r2SCAN with spin–orbit coupling run on Rb2CdCl4 in No. 139, positive charge carriers (holes) finished: thermoelectric power at 300 K and a carrier density of 1e+18 cm⁻³ = 636 μV K⁻¹, thermoelectric power at 300 K and a carrier density of 1e+19 cm⁻³ = 440 μV K⁻¹, thermoelectric power at 300 K and a carrier density of 1e+20 cm⁻³ = 262 μV K⁻¹, thermoelectric power at 300 K and a carrier density of 1e+21 cm⁻³ = 144 μV K⁻¹
r2SCAN with spin–orbit coupling run on Mg2SnO4 in No. 55, electrons as charge carriers finished: thermoelectric power at 300 K and a carrier density of 1e+18 cm⁻³ = -352 μV K⁻¹, thermoelectric power at 300 K and a carrier density of 1e+19 cm⁻³ = -167 μV K⁻¹, thermoelectric power at 300 K and a carrier density of 1e+20 cm⁻³ = -47 μV K⁻¹
r2SCAN with spin–orbit coupling run on Ga2SnSe4 in No. 66, positive charge carriers (holes) finished: thermoelectric power at 300 K and a carrier density of 1e+18 cm⁻³ = 454 μV K⁻¹, thermoelectric power at 300 K and a carrier density of 1e+19 cm⁻³ = 260 μV K⁻¹, thermoelectric power at 300 K and a carrier density of 1e+20 cm⁻³ = 109 μV K⁻¹, thermoelectric power at 300 K and a carrier density of 1e+21 cm⁻³ = 33 μV K⁻¹
HSE06 with spin–orbit coupling run on vacancy-ordered double perovskite Rb2SnBr6 in No. 225, electrons as charge carriers finished: thermoelectric power at 300 K and a carrier density of 1e+18 cm⁻³ = -352 μV K⁻¹, thermoelectric power at 300 K and a carrier density of 1e+19 cm⁻³ = -168 μV K⁻¹, thermoelectric power at 300 K and a carrier density of 1e+20 cm⁻³ = -48 μV K⁻¹
HSE06 with spin–orbit coupling run on HfNCl in No. 166, electrons as charge carriers finished: thermoelectric power at 300 K and a carrier density of 1e+18 cm⁻³ = -593 μV K⁻¹, thermoelectric power at 300 K and a carrier density of 1e+19 cm⁻³ = -395 μV K⁻¹, thermoelectric power at 300 K and a carrier density of 1e+20 cm⁻³ = -197 μV K⁻¹, thermoelectric power at 300 K and a carrier density of 1e+21 cm⁻³ = -37 μV K⁻¹
r2SCAN with spin–orbit coupling run on ZnSe in No. 160, positive charge carriers (holes) finished: thermoelectric power at 300 K and a carrier density of 1e+18 cm⁻³ = 483 μV K⁻¹, thermoelectric power at 300 K and a carrier density of 1e+19 cm⁻³ = 293 μV K⁻¹, thermoelectric power at 300 K and a carrier density of 1e+20 cm⁻³ = 132 μV K⁻¹, thermoelectric power at 300 K and a carrier density of 1e+21 cm⁻³ = 36 μV K⁻¹
HSE06 with spin–orbit coupling run on C12H10Cl2HgN2O4 in P-1, holes finished: thermoelectric power at 300 K and a carrier density of 1e+18 cm⁻³ = 644 μV K⁻¹, thermoelectric power at 300 K and a carrier density of 1e+19 cm⁻³ = 446 μV K⁻¹, thermoelectric power at 300 K and a carrier density of 1e+20 cm⁻³ = 244 μV K⁻¹, thermoelectric power at 300 K and a carrier density of 1e+21 cm⁻³ = 30 μV K⁻¹
HSE06 with spin–orbit coupling run on CuAuAl2O4 in P-6m2, holes finished: thermoelectric power at 300 K and a carrier density of 1e+18 cm⁻³ = 612 μV K⁻¹, thermoelectric power at 300 K and a carrier density of 1e+19 cm⁻³ = 414 μV K⁻¹, thermoelectric power at 300 K and a carrier density of 1e+20 cm⁻³ = 224 μV K⁻¹, thermoelectric power at 300 K and a carrier density of 1e+21 cm⁻³ = 67 μV K⁻¹
r2SCAN with spin–orbit coupling run on Tl2GeS3 in P-1, electrons finished: thermoelectric power at 300 K and a carrier density of 1e+18 cm⁻³ = -491 μV K⁻¹, thermoelectric power at 300 K and a carrier density of 1e+19 cm⁻³ = -298 μV K⁻¹, thermoelectric power at 300 K and a carrier density of 1e+20 cm⁻³ = -145 μV K⁻¹, thermoelectric power at 300 K and a carrier density of 1e+21 cm⁻³ = -63 μV K⁻¹
HSE06 with spin–orbit coupling run on Ba2WO5 in No. 62, positive charge carriers (holes) (remark: The holes are so heavy that they may hop rather than move in bands, which the calculation assumes) finished: thermoelectric power at 300 K and a carrier density of 1e+18 cm⁻³ = 756 μV K⁻¹, thermoelectric power at 300 K and a carrier density of 1e+19 cm⁻³ = 558 μV K⁻¹, thermoelectric power at 300 K and a carrier density of 1e+20 cm⁻³ = 360 μV K⁻¹, thermoelectric power at 300 K and a carrier density of 1e+21 cm⁻³ = 166 μV K⁻¹
r2SCAN with spin–orbit coupling run on LiSbS2 in No. 15, electrons as charge carriers (remark: The undoped crystal's own electrons and holes change the coefficient by 10 μV/K or more up to 10¹⁸ per cm³ at 600 K and up to 10¹⁹ at 900 K, and the second set's often at heavier doping and lower temperature too. Those values hang on the gap, and on giving electrons and holes the same relaxation time. r2SCAN usually makes a gap too narrow. HSE06 gives these bands a gap of 0.92 eV) finished: thermoelectric power at 300 K and a carrier density of 1e+18 cm⁻³ = -530 μV K⁻¹, thermoelectric power at 300 K and a carrier density of 1e+19 cm⁻³ = -334 μV K⁻¹, thermoelectric power at 300 K and a carrier density of 1e+20 cm⁻³ = -156 μV K⁻¹, thermoelectric power at 300 K and a carrier density of 1e+21 cm⁻³ = -40 μV K⁻¹
r2SCAN with spin–orbit coupling run on pyrochlore Tb2Ti2O7, electrons as charge carriers finished: thermoelectric power at 300 K and a carrier density of 1e+18 cm⁻³ = -561 μV K⁻¹, thermoelectric power at 300 K and a carrier density of 1e+19 cm⁻³ = -365 μV K⁻¹, thermoelectric power at 300 K and a carrier density of 1e+20 cm⁻³ = -187 μV K⁻¹, thermoelectric power at 300 K and a carrier density of 1e+21 cm⁻³ = -100 μV K⁻¹